First-principles data

r2SCAN+rVV10 predicts that HfO₂ in the polar orthorhombic Pca2_1 structure with La replacing 3.12% and Gd replacing 3.12% of the cations, charge-balanced by vacancies on 1.56% of the O sites (no applied stress, Hf₃₀LaGdO₆₃ quasirandom supercell (one configuration), homogeneous reversal via polar-spacer layer interchange) (remark: another path to the same state is lower; 4f levels left out) has a volume per cation site (TS) of 35.77 Å³ and a calculated band gap E_g (at the transition state) of 4.0 eV.

rev-vdW-DF2//r2SCAN+rVV10 gives the reaction Mo(C6H6)(C6H6·H)* + H2 → MoH(C6H6)(C6H6·H)* + H* (with that H on an atom that held the fragment, and then MoC12H14 leaves to the gas) on amorphous SiO2 with 4.1 OH per nm², carrying the product of O-H* + Mo(C6H6)2 → O-Mo(C6H6)(C6H6·H)* (1.45 nm² cell) (remark: not checked against measurements; one patch of a glass that a learned potential made; the precursor's own reaction is doubtful; the slab has a lower form) a ΔE_rxn (separated reactants → adsorbed products) of -0.04 eV, a reaction energy from the separated reactants to the separated products of 1.15 eV and an E_des of the gaseous product of 1.19 eV.